Within PBEsol (partly with r2SCAN force constants) + T-matrix and Boltzmann transport, sodium replacing carbon (NaC) in 4H-silicon carbide (P63mc) (4H polytype, hexagonal (h) C site, charge +3, Na relaxed off the site, like an interstitial beside a vacancy, no free-carrier scattering, 1e20 defects/cm³, averaged over directions) (remark: the same calculation in r2SCAN missed its lab check on dopants that give free carriers; the defect's scattering is probably a little low; from a small supercell, whose images affect the defect strongly; rough, as a distortion around the defect is nearly unstable) is found to have a κL at 200 K of 183 W m⁻¹ K⁻¹, a κL at 400 K of 100 W m⁻¹ K⁻¹ and a κL at 600 K of 74.2 W m⁻¹ K⁻¹.
An O atom (bonded to 2 In, 1 Ga and 1 Zn at 1.90 to 2.19 Å) in non-crystalline InGaZnO4 formed by cooling at 3 kelvin per picosecond (defect-free, quenched sample 3) was studied in r2SCAN with semicore states (remark: such values missed their lab check; a learned potential made the glass; the sign means little, as η is near 1), where its ¹⁷O quadrupole coupling C_Q (eQV_zz/h) equals -2.17 MHz.
The reaction GeH3* + H* → GeH2* + H2(g) (elimination from an adsorbed fragment; the group's H leaves with the other site's H) at neighbouring atoms of two dimers in one row (Ge-GeH3 and Ge-H) on hydrogen-passivated (2×1) reconstruction of the germanium (001) surface, outside the reaction site (2.56 nm² cell) was studied in RPBE//r2SCAN+rVV10 (remark: not checked against measurements; no saddle was found), where its activation barrier equals 1.88 eV.
An H atom (neighbours Ga at 1.61 Å (which has 4 O), In at 2.19 Å (5 O); nearest O at 2.49 and 2.59 Å) at an O vacancy holding one H (charge +1; as H on metal; the missing O was bonded to 1 In and 2 Ga; nearest metals Ga at 1.8 Å, In at 2.2 Å, Ga at 2.9 Å, Ga at 3.4 Å and Ga at 3.6 Å) in a-InGaZnO (In:Ga:Zn = 2:3:1) was studied in HSE06 on r2SCAN geometries (remark: such values missed their lab check, which had only other elements; a learned potential made the glass; includes a lasting rearrangement of the glass), where its quadrupolar coupling C_Q(²H) equals 0.063 MHz and its electric-field-gradient (EFG) asymmetry η equals 0.30.
Within a collision-limit estimate on PBE0-D3(BJ), the gas-phase reaction [AlMe2(NMe2)]2 → 2 AlMe2(NMe2) (remark: not checked against measurements) is found to have an upper bound on log10(k∞/s⁻¹) at 200 °C of -4.3, an upper bound on log10(k∞/s⁻¹) at 300 °C of -0.1 and an upper bound on log10(k∞/s⁻¹) at 400 °C of 2.8.
the aqueous cleavage of the Si-O bond of SiF3-OSi(OH)3 (a cluster model of SiO2) by H2SO4 (3 further explicit waters, etchant at 1 mol/L, its parts already together, associative path) was studied in r2SCAN-D4/SMD//B3LYP-D4 (remark: this method missed its lab check), where its Gibbs free energy of the reactant complex relative to the separated reactants at 25 °C equals 7.0 kJ/mol, its G_rel of the 1st intermediate (adduct, T = 25 °C, referenced to separated reactants) equals 21.2 kJ/mol, its ΔG(separated reactants → transition state 2) for forming the Si–O bond at 25 °C equals 53.6 kJ/mol, its Gibbs free energy of the second intermediate (adduct) relative to the separated reactants at 25 °C equals 43.0 kJ/mol, its G_rel of the 3rd intermediate (adduct, T = 25 °C, zero at isolated reactants) equals 50.5 kJ/mol and its relative Gibbs energy of TS4 (Si-O bond breaking, 25 °C, separated reactants set to zero) equals 57.9 kJ/mol.
An O atom (bonded to C, and to Hf of the surface; O-C 1.28 Å, O-surface Hf 2.22 Å) of intact adsorbed Mo(CO)6 on hydroxylated monoclinic HfO2(-111), with 2.3 terminal OH and 2.3 bridging OH per nm² (coverage 0.76 per nm²) was studied in r2SCAN on r2SCAN+rVV10 geometries (remark: a bond of the surface opens), where its Q_Bader of O (ground state) equals -1.24 e, its QTAIM charge of O in the presence of the core hole, including the hole's charge equals -0.74 e and its Bader electron gain ΔN of the adsorbate in response to core ionization (overestimates the transferred charge) equals 0.26.
Within HSE06 on r2SCAN+rVV10 geometries, In-substituted polar orthorhombic Hf0.5Zr0.5O2 with In on 12.5% of cation sites and 3.12% of the O sites vacant to compensate it (stress-free, one quasi-random Hf14Zr14In4O62 cell, lowest unconstrained path found for polarization reversal in 32 formula units) is found to have a calculated bandgap energy (at the transition state) of 5.03 eV.
Al,Ce-codoped m-HfO2 (P21/c), 6.25% Al and 3.12% Ce per cation site, compensating V_O on 1.56% of O sites (stress-free, one quasi-random Hf29Al2CeO63 cell) was studied in r²SCAN (remark: not checked against measurements), where its direction-averaged optical permittivity equals 4.55.
The reaction MoCl5 → MoCl4* + Cl* on bare Ru(0001) slab (1.01 nm² cell) was studied in r2SCAN+rVV10 (remark: this method missed its lab check on barriers), where its barrier height measured from the adsorbed state equals 0.14 eV and its energy of the transition state with respect to the separated reactants equals -5.82 eV.
Within r²SCAN, interstitial H in amorphous Ga2O3 (180-atom sample no. 4) (remark: a learned potential made the glass; not checked against measurements; the RPA puts such levels lower in energy) is found to have a charge transition level ε(+1/-1) below the CBM using the lowest-energy site of each charge state (-1 state restricted to the hydride) of -0.09 eV and an energy separation EC − ET for the +1/-1 transition between the lowest-energy sites of the two charge states of -0.09 eV.
H-terminated Si(111) (one H per top Si atom) with 2.6 H per nm² replaced by I (1.15 nm² cell) was studied in HSE06//r2SCAN+rVV10 (remark: r2SCAN+rVV10 missed its lab check on level shifts), where its shift of the vacuum level from the unmodified surface, relative to the potential deep in the slab equals 0.44 eV.